DFT results

| crystal | case | theory | remark | IR intensity per cell with the field normal to the surface [km/mol] |
|---|---|---|---|---|
| α-cristobalite SiO2(101) with 4.9 single silanols per nm² | band of the O-H stretch of OH bonded to Si (the higher in wavenumber of 2 such; one mode per cell) at the reacting site after the step Zn-O-H* + HfCl4 → Zn-O-HfCl3* + HCl (earlier: ZnMe2 binds at O-H and loses Me as CH4, then H2O replaces the grafted group's Me with OH, releasing CH4), 1.6 nm² cell | rev-vdW-DF2 | not checked against measurements; the product may have lower forms | 39 |